Simulation summary

Formula  Symmetry  System  Method  Remark  Result
hexagonal Au₃Ag₂Bi₃  #193  -  HSE06 hybrid DFT  -  DOS near EF (about ±0.4 eV) 0.328 states/eV per atom
monoclinic Ba₃Au₂Ge₄  #12  -  HSE06 hybrid DFT  doubtful: it includes the strain energy of another functional's geometry  E_f -0.65 eV atom⁻¹
ZrCuAgSi2  F222  -  r2SCAN meta-GGA  -  DOS near EF (about ±0.4 eV) 0.262 states/eV per atom; mixing enthalpy with respect to I4/mmm ZrCu₂Si₂ and I4/mmm ZrAg₂Si₂ 39.48 meV atom⁻¹
(100) tetragonal CaCuAl surface  #139  4.3 Å thin film  optB88-vdW  doubtful: it includes the strain energy of another functional's geometry  surface energy 1.00 J/m2
CoAu5In2  Pm  -  DFT (PBEsol)  -  calculated band gap 0.00 eV
(010) orthorhombic thallous fluoride surface  #59  13.3 Å thin film  r2SCAN meta-GGA  -  CBM depth below vacuum 2.57 eV
tetragonal ordered Hf₀.₅Zr₁.₅Pd  #99  -  r2SCAN meta-GGA  -  lattice parameter a 3.316 Å; lattice constant c 10.83 Å; mass per unit volume 9.273 g/cm3; mean nearest-neighbour distance 2.886 Å; mean nearest-neighbour (NN) distance of hafnium for a coordination number of 14 3.152 Å
Ba₃Ag₂Sn₂  -  slab cut parallel to the (001) plane, ≈8-Å-thick layer with the outermost Sn substituted by Si, indices in the ordered crystal's lattice basis  HSEsol  -  vacuum work function 2.29 eV
monoclinic BaI₂O₆  #15  Cs_Ba, 1 of 4 replaced  PBEsol+D3  doubtful: it includes the strain energy of another functional's geometry  ΔE_sub 5.02 eV
trigonal Cs₂MoF₆  #164  neutral Hᵢ, 27-atom supercell  r2SCAN meta-GGA  -  net μ_spin per cell 7 μB; largest single-site spin moment (m_max) 1.556 μB
monoclinic Na₂GaF₅  #12  -  HSE06+BSE  -  lowest direct exciton binding energy 1.932 eV; energy of the lowest optically active exciton 6.207 eV; BSE refractive index at 589 nm 1.427
(112̄0) hexagonal CaYPt₄Sn₂ surface  #187  9.0 Å thin film  r2SCAN meta-GGA  -  vacuum work function 4.01 eV